Be2SnGeP4 (I-4), (001) surface plane, terminated by half a plane of P over BeSn, from the bulk band edges by DFT (r2SCAN) -> ionization potential (IP) 4.63 eV
NdBi2O4I (P4/mmm), Bi on Nd's site by r2SCAN with HSE06 band edges (remark: further charges may be stable) -> number of unpaired non-4f electrons (q = +2) 0.00, number of unpaired non-4f electrons (q = +1) 1, number of unpaired non-4f electrons (q = 0) 0.00
AgCuHgSiS4 (I-4), Al incorporated on the Si sublattice (AlSi) by r2SCAN with HSE06 band edges -> charge-state transition level (0/-) referenced to the VBM 0.09 eV, charge-state transition level (0/-) under the CBM 1.37 eV
Al2Te5 (C2/m) by r2SCAN+rVV10 -> NN Al–Te separation 2.57 Å, shortest Te–Te distance 3.02 Å
Sc2Rh5ZnB2 (P4/mbm), (210) surface plane, terminated by Sc over Rh (out of Rh3Zn) and Sc and, on the other side, terminated by Sc over Rh2Zn (out of Rh3Zn) and Sc by DFT (r2SCAN) -> surface energy averaged over both terminations 2.24 J/m2, isotropic part of the mean tensile surface stress 1.6 N/m
vendidaite (Al2(SO4)(OH)3Cl·6H2O), (010) surface plane, terminated by 2 H over 2 O, from the bulk band edges by hybrid DFT (HSE06) -> electron affinity χ 0.89 eV
MnSc2O4 (Fd-3m), (110) surface plane, terminated by half a plane of O over half a plane of Sc, half a plane of O and MnScO2 by r2SCAN+U -> atom-projected moment m of the Mn atoms closest to the surface 3.96 Bohr magnetons
CrCl2 (Pnnm), (010) surface, ending in Cl over Cr, from the bulk band edges by r2SCAN+U -> ionization potential (IP) 6.23 eV